Simulation summary

Q: What does r2SCAN+rVV10 give for the reaction Hf(NMe2)4 → HfC8H24N4(H)* (in which the surface's O-H bond parts, with what it took from the surface in brackets; Hf(NMe2)4 = tetrakis(dimethylamido)hafnium) at a full inhibitor layer of ethanol (bound by EtOH + OH* → C2H5O* + H2O; 5.9 per nm²) on amorphous HfO2 surface bearing 6.7 OH groups per nm² (lateral cell area: 1.19 nm²) (remark: not checked against measurements; a product has no bond to the surface, and might desorb; one patch of a glass that a learned potential made)?
A: The reaction energy from the separated reactants to the adsorbed products is 0.84 eV.

Task: estimate the harmonic transition-state theory on optB88-vdW//rev-vdW-DF2 result for the decomposition of surface-bound SiCl2 to surface-bound SiCl and chlorine adatom on Ru(0001) (remark: the same calculation in rev-vdW-DF2 missed its lab check on barriers).
Answer: log10(k_f/s⁻¹) at 200 °C 11.6, log10(k_f/s⁻¹) at 300 °C 11.8, log10(k_f/s⁻¹) at 400 °C 11.9, log10 k_b (s⁻¹ per site, unit coverages) at 300 °C 5.3 and log10 of the reactive sticking coefficient at 300 °C 0.0

Q: What does r2SCAN meta-GGA give for La-for-W substitution in amorphous WN (averaged over sites) (remark: not checked against measurements; a learned potential made the glass)?
A: The substitution energy relative to bulk La and bulk W is -0.89 eV.

Task: estimate the r2SCAN+rVV10//rev-vdW-DF2 result for the reaction MoO(OH)Br2* → MoO2Br2* + H* on Mo(110) (remark: the same calculation in rev-vdW-DF2 missed its lab check).
Answer: energy barrier for the surface reaction from the adsorbed initial state 0.53 eV

Task: estimate the HSE06 hybrid DFT result for Mo_ad on free-standing ML 2H-MoSe2 (remark: the same atoms are lower as another defect; such sites, shapes and spins missed their lab check).
Answer: total magnetic moment (spin only) in charge state +1 5 Bohr magnetons, total magnetic moment (spin only) in charge state 0 6 Bohr magnetons, total magnetic moment (spin only) in charge state -1 1 Bohr magnetons and total magnetic moment (spin only) in charge state -2 0.0 Bohr magnetons

Task: estimate the RPBE//r2SCAN+rVV10 result for the reaction benzotriazole → C6H5N3* (with its ring open) on pristine W(110) (lateral cell area: 1.13 nm²) (remark: r2SCAN+rVV10 missed its lab check on barriers).
Answer: surface reaction barrier starting from the adsorbed state 0.08 eV and ΔE‡ relative to the separated reactants -1.35 eV

Q: What does RPBE//r2SCAN+rVV10 give for the reaction O-H* + O-Si(SiCl3)Cl2* → (O)2Si(SiCl3)Cl* + HCl (later ligand exchange; following O-H* + Si2Cl6 → O-Si(SiCl3)Cl2* + HCl; the grafted Si is bonded to one O of the surface; SiCl3 = trichlorosilyl) on amorphous SiO2 with 4.1 OH groups per square nanometer (1.45 nm² slab cell) (remark: not checked against measurements; one patch of a glass that a learned potential made)?
A: The reaction energy to separated products at the most favorable site found is 0.38 eV.

Task: estimate the HSE06 hybrid DFT result for AlN (wurtzite), Sr content 12.5% and Sn content 12.5% of cation sites (0 GPa, Al36Sr6Sn6N48 quasirandom supercell, single configuration).
Answer: longitudinal wave velocity along the c axis at constant electric displacement 8.52 km/s

Q: What does r2SCAN+rVV10//rev-vdW-DF2 give for Al(CH3) adsorbed on θ-CuAl2(001) with Al termination (remark: the same calculation in rev-vdW-DF2 missed its lab check)?
A: The formation energy E_f with respect to solid aluminum and gaseous CH4 and H2 is 0.44 eV.

Task: estimate the rev-vdW-DF2//PBE0-D3(BJ) result for the gas-phase reaction Sc(acac)3 → Sc(acac)2 + acac (acac: acetylacetonate) (remark: not checked against measurements).
Answer: ΔH_298K of reaction 407.4 kJ/mol

Q: What does r2SCAN meta-GGA give for an O atom (bonded to 1 In, 1 Ga and 1 Zn; 3.36 Å from the defect) at interstitial H (charge +1; as a hydroxyl; nearest metals In at 2.6 Å, Ga at 2.6 Å, In at 2.7 Å, Ga at 2.7 Å and Ga at 3.0 Å) in amorphous In-Ga-Zn oxide (In:Ga:Zn = 2:2:1) (remark: not checked against measurements; a learned potential made the glass; without the cell's charged background, about 0.2 eV higher per unit of positive charge; with the core hole its sign may differ)?
A: The initial-state contribution to the O 1s binding energy shift from the average over O atoms in the defect-free film is 0.25 eV and the O 1s binding energy shift in the initial-state approximation, relative to the same atom without the defect is 0.17 eV.

Task: estimate the r2SCAN with semicore states result for a Ga atom (bonded to 4 O at 1.82 to 1.93 Å) in a-InGaZnO (In:Ga:Zn = 1:4:1) (defect-free, melt-quenched sample 2) (remark: such values missed their lab check; a learned potential made the glass; the sign means little, as η is near 1).
Answer: ⁷¹Ga C_Q -25.0 MHz

Task: estimate the r2SCAN meta-GGA result for a regular O atom near the interface of amorphous Al2O3 on amorphous InGa3Zn2O8 (1.9 Å into the amorphous Al2O3 from interface 1, total charge +1, reaction: O-H → H on another O, sought towards the channel's middle) (remark: one path at one site in one model; may include a change elsewhere in the stack; only H's modes are counted; not checked against measurements).
Answer: zero-point energy contribution to the forward reaction barrier for hydrogen (¹H) -0.121 eV, zero-point energy correction to the forward activation energy, with deuterium -0.085 eV, ΔZPE‡_rev (H) -0.111 eV, ZPE correction to the reverse activation energy (D) -0.079 eV, zero-point energy correction to the reaction energy, with hydrogen -0.009 eV and ΔE_ZPE (reaction, D) -0.007 eV

Q: What does r2SCAN meta-GGA give for an H atom (neighbours Ga at 1.55 Å (which has 3 O); nearest O at 2.69 and 2.82 Å) at an O vacancy holding one H (charge -1; as H on metal; the missing O was bonded to 2 In and 1 Ga; nearest metals Ga at 1.7 Å, In at 2.6 Å, Ga at 3.2 Å, Zn at 3.3 Å and In at 3.5 Å) in InGaZnO4 (amorphous, low density, 4.75 g/cm³) (remark: such values missed their lab check, which had only other elements; a learned potential made the glass; it may ionize in a larger cell; metals trap two of the electrons, and in HSE06 such forms are almost never as stable as charge +1)?
A: The ²H NMR quadrupolar coupling parameter C_Q is 0.076 MHz and the EFG tensor asymmetry is 0.02.

Q: What does rev-vdW-DF2 give for one tungsten atom incorporated on the rhodium sublattice of RhAl at 2.3 Å below the Al/Rh-terminated (110) face?
A: The vertical position of W above the clean surface's outermost atoms is -1.93 Å, the off-site relaxation distance of tungsten is 0.33 Å, the d_min(W–Rh) is 2.64 Å, the d_min(W–Al) is 2.67 Å, the atoms-in-molecules (AIM) charge of tungsten is -0.83 e and the largest host-lattice atomic displacement u_max is 0.30 Å.

Task: estimate the PBEsol on r2SCAN+rVV10 geometries result for a free-standing (011) film of 8 cation layers cut from monoclinic (P21/c) Hf0.5Zr0.5O2 (Hf and Zr in alternate planes, in-plane lattice relaxed, with areas as cut, bare) (remark: not checked against measurements).
Answer: γ_surf (mean of both faces) 1.54 J/m^2, relative energy with the bulk monoclinic (P21/c) phase set to zero 450.9 meV per cation and unsigned vacuum potential jump ΔV_vac between opposite faces 0.01 eV

Task: estimate the r2SCAN with HSE06 band edges result for interstitial W (W_i) in rutile tin dioxide [P4_2/mnm] (best-case growth conditions for incorporation, μ_W = -0.93 eV with the elemental standard state as zero) (remark: a lower state may be missing; an unsure finite-size correction; the guest may have taken a host atom's site; not checked against measurements).
Answer: formation energy in the +6 charge state with the Fermi level at the valence band maximum -7.10 eV

Q: What does ωB97X-D3(BJ) give for gaseous PdCpF⁻ (doublet, anion of: (cyclopentadienyl)fluoropalladium)?
A: The stockholder (Hirshfeld) charge on Pd is 0.42 e, the Hirshfeld partial charge on the cyclopentadienyl (Cp) ligand is -0.81 e, the stockholder (Hirshfeld) charge on F is -0.61 e, the spin population (Hirshfeld) of the palladium atom is 0.76, the Hirshfeld spin density on the cyclopentadienyl ligand is 0.20 and the spin population (Hirshfeld) of the fluorine atom is 0.05.

Task: estimate the HSE06 hybrid DFT result for a-In-Ga-Zn-O (In:Ga:Zn = 1:3:6) containing an H_i defect (remark: a learned potential made the glass; not checked against measurements; the RPA puts such levels lower in energy; some of its traps are shallow in r2SCAN, and may ionise in a larger cell).
Answer: inter-sample standard deviation of the +1/-1 thermodynamic charge transition level, between the lowest-energy sites of each charge state 0.25 eV

Q: What does RPBE + dilute-defect thermodynamics give for scandium monosilicide (ScSi) [Cmcm] (Si excess of 0.2 at.%) (remark: the same calculation in r2SCAN missed its lab check on diffusion in compounds; a lower path may exist)?
A: The apparent activation energy for a-axis diffusion by the Si vacancy mechanism at 300 °C, vacancy formation plus migration is 6.91 eV, the apparent a-axis diffusion activation energy at 300 °C, Si antisite–vacancy complex mechanism, formation plus migration is 2.00 eV and the effective diffusion activation energy parallel to a at 300 °C, divacancy mechanism, including formation and migration terms is 4.95 eV.

Task: estimate the CCSD(T)//ωB97X-D3(BJ) result for the gas-phase dissociative electron attachment e⁻ + In(O)Me → InMe⁻ + O (remark: not checked against measurements).
Answer: thermochemical onset at 0 K 3.30 eV

Task: estimate the (RPA+rSE)@PBEsol//r2SCAN+rVV10 result for the reaction HCl(g) → HCl(surface, split or whole) on surface formed by adsorbing HCl on bare AlN(10-10) at an areal density of 3.2 nm⁻² (lateral cell area of 0.93 nm²) (remark: not checked against measurements).
Answer: cumulative average reaction energy up to this coverage, starting from zero -3.35 eV

Task: estimate the harmonic transition-state theory on rev-vdW-DF2 result for the splitting of SiH3SiH2SiH2* into SiH3SiH2* and SiH2* on the tetragonal MoSi2(112) surface with silicon as the outermost layer (remark: this method missed its lab check on barriers).
Answer: log10(k_f/s⁻¹) at 200 °C 6.3, log10(k_f/s⁻¹) at 300 °C 7.4, log10(k_f/s⁻¹) at 400 °C 8.2 and log10 k_b (s⁻¹ per site, unit coverages) at 300 °C 3.0

Q: What does scalar-relativistic r2SCAN give for the isolated neutral Sc–Xe diatomic system (lowest state identified, atoms colliding head-on, vs. initial relative kinetic energy) (remark: not checked against measurements)?
A: The distance of closest approach at 1000 eV is 0.613 Å and the distance of closest approach at 3000 eV is 0.4247 Å.